Formula, Symmetry, Functional, Result
InPt6Fe, P4/mmm, r2SCAN meta-GGA, largest spin moment within a sphere 3.63 μB
Zr3Mn2Se8, C2/m, r²SCAN+rVV10 shifted to the HSE06 gap, refractive index at 589 nm (at 8° from a) 3.59; refractive index at 589 nm (along b) 4.04; refractive index at 589 nm (nearly perpendicular to the ab plane) 4.05
UCrCsS4, P-1, r²SCAN+rVV10 shifted to the HSE06 gap, refractive index at 589 nm (at 44° from a) 1.88; refractive index at 589 nm (nearly perpendicular to the ab plane) 2.64; refractive index at 589 nm (at 34° from b) 3.66
Au6Tl4S5, P31m, r²SCAN+rVV10, "electrons per atom (filled shells, Tl 6s) 1.9; band centre from the valence band top (filled shells, Tl 6s) -4.57 eV; electrons per atom (filled shells, Tl 6p) 1.1; electrons per atom (filled shells, Au 5d) 9.5; band centre from the valence band top (filled shells, Au 5d) -3.56 eV; electrons per atom (filled shells, S 3p) 4.6"
RuLa3Ca, Pm-3m, r2SCAN meta-GGA, energy of formation -0.18 eV/atom
Ca2Pd6Bi, C2/m, r2SCAN meta-GGA, volume 19.7 Å³/atom
Zn2Rb2Se2S, C2/m, r²SCAN with spin–orbit coupling, r2SCAN gap with the coupling 2.24 eV
PaReAl2, P21/m, r2SCAN meta-GGA, reflectance (450 nm) 53 %; reflectance (550 nm) 57 %; reflectance (633 nm) 55 %; reflectance (650 nm) 55 %
SnAlSc4N2, P-6m2, r2SCAN meta-GGA, states at the Fermi level 0.43 per eV per atom
Au3Cu3Pd, R-3, r2SCAN meta-GGA, resistivity times mean free path along worst axis 10.3 ×10⁻¹⁶ Ω m²
MnBaSe3, P21/m, r²SCAN+rVV10, energy of formation -1.30 eV/atom
Ba5In2As, I4/mcm, r2SCAN meta-GGA, nearest neighbours (In–In) 2.87 Å; nearest neighbours (Ba–In) 3.55 Å; nearest neighbours (Ba–As) 3.66 Å